compound, case, method, remark, result
bare Ru(0001), "aniline adsorbed, 1.01 nm² cell", transition-state theory on rev-vdW-DF2//r²SCAN+rVV10, this method missed its lab check on desorption, "Ea(molecular desorption, 250 °C) in the Arrhenius rate law 3.01 eV; decadic logarithm of the molecular desorption rate constant in s⁻¹ at 150 °C -16.8; decadic logarithm of the molecular desorption rate constant in s⁻¹ at 250 °C -10.0; decadic logarithm of the molecular desorption rate constant in s⁻¹ at 350 °C -5.3; decadic logarithm of the molecular desorption rate constant in s⁻¹ at 450 °C -2.0"
Co(Me-amd) adsorbed on Co/Si-terminated CoSi(100), "Me-amd: N,N'-dimethylacetamidinate", rev-vdW-DF2, -, internal C-C bond length of the adsorbate 1.50 angstrom
amorphous Ga-Zn-O with Ga:Zn = 2:1, "Ga atom (neighbours O at 1.82, 1.83, 1.84 and 1.90 Å; nearest metal Ga at 3.05 Å; 4.78 Å from the defect) at an O vacancy holding one H (charge 0; as H on metal; the missing O was bonded to 3 Ga; nearest metals Ga at 1.6 Å, Ga at 1.9 Å, Ga at 2.1 Å, Ga at 3.6 Å and Ga at 3.6 Å)", HSE06 on r²SCAN geometries, a learned potential made the glass; this form is never the stable one in HSE06, l = 0 component of the spin population in the atom's PAW augmentation sphere 0.003 electrons; p contribution to the atom's net spin in its projector augmented-wave (PAW) sphere 0.002 electrons; atomic d spin population ρd within the PAW radius 0.001 electrons
short-circuited W(110)/Hf0.5Zr0.5O2(001)/W(110) capacitor with a polar Pca2_1 film, "8 cation layers thick, ordered alloy, bcc W strained to match the film, abrupt single-domain model, polarization referenced to cubic fluorite, top interface with all outermost cations replaced by Al and 1/2 O removed per outermost cation, polarization pointing toward that interface", TASK on r²SCAN+rVV10 geometries, not checked against measurements, electric field across the film thickness (negative when opposing the polarisation) -1.1 MV/cm